DFT results

1. trigonal ordered MoS1.5Te0.5 [No. 156], Se_Te, 1-in-4 replacement: LDA (remark: doubtful: it includes the strain energy of another functional's geometry) substitution energy E_sub -0.95 eV
2. cubic Ga4AsN3 [No. 215], Si_Ga, 1-in-16 replacement: PBEsol substitution energy E_sub -1.04 eV
3. Mo2SSe3 [P3m1], I substituting for S, 1 in 4: MS2 (remark: doubtful: it includes the strain energy of another functional's geometry) substitution energy E_sub 1.85 eV
4. orthorhombic ordered Hf0.25Zr0.75O2 [No. 38], Ta_Zr (site 1 of 2), 1-in-6 replacement: LDA (remark: doubtful: it includes the strain energy of another functional's geometry) substitution energy E_sub 3.38 eV
5. orthorhombic BaH2 (barium hydride) [No. 62], La_Ba, 1-in-8 replacement: PBEsol substitution energy E_sub 0.41 eV
6. In2Ga2SSe3 [P3m1], Pd substituting for In (next to 1 Ga and 3 Se), 1 in 8: PET-OMat-S+D3(BJ) (machine-learned potential) substitution energy E_sub 1.84 eV
7. monoclinic NbSi4C5 [No. 8], P_C (next to 4 Si), 1-in-25 replacement: PBE (remark: doubtful: it includes the strain energy of another functional's geometry) substitution energy E_sub 0.85 eV
8. rock-salt HfN [Fm-3m], P substituting for N, 1 in 16: SevenNet-0 (machine-learned potential) substitution energy E_sub 2.81 eV
9. TiO2 [Pnma], Er substituting for Ti, 1 in 8: PET-OMat-S (machine-learned potential) substitution energy E_sub 0.93 eV
10. triclinic SnGeSi2O8 [No. 1], Al_Si (site 2 of 2), 1-in-4 replacement: LDA (remark: doubtful: it includes the strain energy of another functional's geometry) substitution energy E_sub 2.80 eV
11. HgZnSe2 [P3m1], Cd substituting for Zn (site 2 of 2), 1 in 8: PET-MAD-S 1.6 (machine-learned potential) substitution energy E_sub 0.12 eV
12. LaAl2Ge2 [P-3m1], Si substituting for Ge, 1 in 12: PBE substitution energy E_sub 0.13 eV
13. trigonal TiV3Al2C2 [No. 156], Cd_Al (next to 6 Al and 6 V), 1-in-8 replacement: r2SCAN substitution energy E_sub 1.14 eV
14. trigonal TaNbVN3 [No. 156], S_N (next to 3 Ta and 3 V), 1-in-12 replacement: LDA substitution energy E_sub 2.25 eV
15. rhombohedral ordered Sn0.25Si0.25Ge0.5 [No. 160], B_Si, 1-in-7 replacement: LDA substitution energy E_sub 1.04 eV
16. monoclinic Cu4InGa3O8 [No. 10], Zn_Cu (site 1 of 2), 1-in-8 replacement: PBEsol substitution energy E_sub 0.15 eV